At the r2SCAN+rVV10 level, an F atom (bonded to Mo, and to Hf of the surface; one of 2 alike) of intact adsorbed MoF6 on aminated monoclinic HfO2(001), with 3.8 bridging NH2 and 3.8 bridging OH per nm² (coverage 0.95 per nm²) (remark: the surface is metastable, as it has a lower form; at best metastable, as a reacted form is lower) shows a fluorine–molybdenum bond length of 2.09 Å, a bond length between adsorbate F and surface Hf of 2.17 Å and a Δz above the uppermost heavy atom of the adsorbate-free surface of 0.7 Å.

According to ωB97X-D3(BJ), the reaction of SiHCl2OH with H2O to form SiCl2(OH)2 and H2 in the gas phase has a change in entropy from reactants to products at 298 K and 1 bar of -28.5 J/(mol K) and a zero-point vibrational energy contribution to the heat of reaction of -15.1 kJ mol⁻¹.

At the r2SCAN+rVV10 level, the reaction La-O + CH3OH → La-OCH3 + H-O of one molecule with one La-O bond in a-LaAlO3 (lanthanum–oxygen bond of 2.68 Å taken as representative, attacked lanthanum with 6 O neighbours, leaving oxygen bonded to 1 Al and 3 La at 92°, 100° and 141° to the bond, before any molecule is present) (remark: a learned potential made the glass) shows a Bader charge on the attacked La atom of 2.19 e and a q_Bader(leaving O) of -1.51 e.

At the r2SCAN-D4//ωB97X-D3(BJ) level, the vapor-phase ligand metathesis of RuF5 with BCl3 giving RuClF4 and BCl2F (remark: not checked against measurements) shows a ΔHr(T = 298 K) of -118.4 kJ mol⁻¹.

According to LDA on r2SCAN+rVV10 geometries, a shorted capacitor of polar (Pca21) HfO2 (001) between Mo(110) electrodes (8 cation planes thick, bcc Mo strained to fit the film, abrupt single-domain model, polarization counted from cubic fluorite, with 1/2 O added for each outermost cation at its top interface) (remark: not checked against measurements) has a ΔΦBn (mean of top and bottom interfaces, up minus down polarization) of -0.28 eV and a net energy change on reversing the polarization from down to up of -0.02 J/m².

At the DFT-PBEsol level, polar orthorhombic (Pca21) ZrO2 with uncompensated vacancies on 3.12% of the O sites ((001) film at 0% biaxial strain, Zr32O62 cell, uniform polarization reversal through the tetragonal structure) (remark: not checked against measurements) shows a switching barrier Eb of 46.6 meV per formula unit, a total energy change on polarization reversal with the dopant configuration frozen of 0.2 meV per formula unit and a half the switched polarization along c of 56.8 μC/cm².

At the DFT-PBEsol level, antipolar orthorhombic ZrO2 (space group Pbca) in which yttrium and germanium substitute for 12.5% and 6.25% of the cations, respectively, and 3.12% of the oxygen sites are left empty to compensate (zero pressure, one Zr26Y4Ge2O62 SQS) (remark: not checked against measurements; the polar phase is strongly distorted) shows a relative energy with respect to the ferroelectric Pca2_1 phase of 2.6 meV per formula unit.

According to hybrid DFT (HSE06), the Ga_Al–Ga_Al complex in α-Al2O3 (No. 167) (charge +1, spin 1/2, about C1 symmetry, nucleus: O with 3 Al at 1.85 to 2.01 Å and 1 Ga at 1.89 Å, 2.89 Å from the atom with the most spin) has an oxygen-17 hyperfine interaction tensor eigenvalue closest to zero of 3.70 MHz, a ¹⁷O HFC principal value Aii (second largest in magnitude) of 3.78 MHz, an oxygen-17 hyperfine interaction tensor eigenvalue farthest from zero of -8.87 MHz and a core correction A1c to the ¹⁷O Fermi-contact hyperfine coupling of 3.29 MHz.